DFT (LDA) gives scandium-doped ZrO₂, antipolar orthorhombic phase (Pbca), 12.5% of cation sites doped, 3.12% of oxygen sites vacant as compensation (clamped to the polar phase's (111) plane at 0% biaxial strain, in its own lowest orientation, one quasi-random Zr28Sc4O62 cell) (remark: not checked against measurements) a pseudocubic short-axis length of 4.986 Å, an intermediate axis length of the pseudocubic unit cell of 5.057 Å and a long-axis lattice parameter of the pseudocubic cell of 5.171 Å. DFT (PBEsol) predicts that Ti-doped Pbcn HfO₂ (6.25 cat.% Ti) (clamped to the polar phase's (001) plane at 0% biaxial strain, in its own lowest orientation, one quasi-random Hf30Ti2O64 cell) (remark: not checked against measurements) has a pseudocubic short-axis length of 4.999 Å, an intermediate axis length of the pseudocubic unit cell of 5.219 Å and a long-axis lattice parameter of the pseudocubic cell of 5.600 Å. r2SCAN+rVV10 predicts that monoclinic P21/c Hf₀.₂₅Zr₀.₇₅O₂ doped with 3.12% Ti on the cation sites (stress-free, one quasi-random Zr24Hf7TiO64 cell) (remark: not checked against measurements) has a pseudocubic short-axis length of 5.110 Å, an intermediate axis length of the pseudocubic unit cell of 5.211 Å and a long-axis lattice parameter of the pseudocubic cell of 5.278 Å. r2SCAN+rVV10 gives tetragonal P42/nmc HfO₂ with Y substituting 12.5% of the cation sites and charge-compensating vacancies on 3.12% of the O sites (clamped to the polar phase's (001) plane at -2% biaxial strain, in its own lowest orientation, one quasi-random Hf28Y4O62 cell) (remark: not checked against measurements; the tetragonal cell is distorted, and is tetragonal only on average) a pseudocubic short-axis length of 4.956 Å, an intermediate axis length of the pseudocubic unit cell of 5.139 Å and a long-axis lattice parameter of the pseudocubic cell of 5.170 Å. r2SCAN+rVV10 gives Pbcn-phase HfO₂ with Ba substituting 6.25% of the cations, compensated by O vacancies at 3.12% of O sites (clamped to the polar phase's (111) plane at +2% biaxial strain, in its own lowest orientation, one quasi-random Hf30Ba2O62 cell) (remark: not checked against measurements) a pseudocubic short-axis length of 5.055 Å, an intermediate axis length of the pseudocubic unit cell of 5.233 Å and a long-axis lattice parameter of the pseudocubic cell of 5.455 Å. r2SCAN+rVV10 predicts that non-polar orthorhombic (Pbcn) HfO2 with Y on 6.25% of the cation sites and compensating vacancies on 1.56% of the O sites (clamped to the polar phase's (001) plane at -3% biaxial strain, in its own lowest orientation, one quasi-random Hf30Y2O63 cell) (remark: not checked against measurements) has a pseudocubic short-axis length of 4.883 Å, an intermediate axis length of the pseudocubic unit cell of 5.087 Å and a long-axis lattice parameter of the pseudocubic cell of 5.757 Å. DFT (LDA) predicts that Pca2₁ Hf₀.₅Zr₀.₅O₂ with 12.5% Ti on the cation sites (clamped to the polar phase's (001) plane at -2% biaxial strain, in its own lowest orientation, one quasi-random Hf14Zr14Ti4O64 cell) (remark: not checked against measurements) has a pseudocubic short-axis length of 4.854 Å, an intermediate axis length of the pseudocubic unit cell of 5.068 Å and a long-axis lattice parameter of the pseudocubic cell of 5.189 Å. r2SCAN+rVV10 predicts that Hf₀.₅Zr₀.₅O₂:Ga (Pca2₁, 12.5% cation-site substitution, 3.12% of O sites vacant for charge balance) (clamped to the polar phase's (111) plane at +2% biaxial strain, in its own lowest orientation, one quasi-random Hf14Zr14Ga4O62 cell) (remark: not checked against measurements; the best-oriented polar phase is strongly distorted) has a pseudocubic short-axis length of 5.045 Å, an intermediate axis length of the pseudocubic unit cell of 5.110 Å and a long-axis lattice parameter of the pseudocubic cell of 5.279 Å. DFT (PBEsol) predicts that gadolinium-doped ZrO₂, antipolar orthorhombic phase (Pbca), 12.5% of cation sites doped, 3.12% of oxygen sites vacant as compensation (clamped to the polar phase's (111) plane at 0% biaxial strain, in its own lowest orientation, one quasi-random Zr28Gd4O62 cell) (remark: not checked against measurements) has a pseudocubic short-axis length of 5.084 Å, an intermediate axis length of the pseudocubic unit cell of 5.150 Å and a long-axis lattice parameter of the pseudocubic cell of 5.251 Å. DFT (PBEsol) gives antipolar orthorhombic (Pbca) HfO₂ co-doped with 6.25 cat.% Ba and 6.25 cat.% W (stress-free, one quasi-random Hf28Ba2W2O64 cell) (remark: not checked against measurements) a pseudocubic short-axis length of 5.048 Å, an intermediate axis length of the pseudocubic unit cell of 5.098 Å and a long-axis lattice parameter of the pseudocubic cell of 5.240 Å. DFT (PBEsol) predicts that indium-doped ZrO₂, antipolar orthorhombic phase (Pbca), 6.25% of cation sites doped, 1.56% of oxygen sites vacant as compensation (clamped to the polar phase's (111) plane at +2% biaxial strain, in its own lowest orientation, one quasi-random Zr30In2O63 cell) (remark: not checked against measurements) has a pseudocubic short-axis length of 5.080 Å, an intermediate axis length of the pseudocubic unit cell of 5.137 Å and a long-axis lattice parameter of the pseudocubic cell of 5.286 Å. DFT (PBEsol) predicts that antipolar orthorhombic (Pbca) HfO2 with N on 3.12% of the anion sites and H on 3.12% of the anion sites (stress-free, Hf32O60N2H2 cell) (remark: not checked against measurements) has a pseudocubic short-axis length of 4.993 Å, an intermediate axis length of the pseudocubic unit cell of 5.061 Å and a long-axis lattice parameter of the pseudocubic cell of 5.213 Å.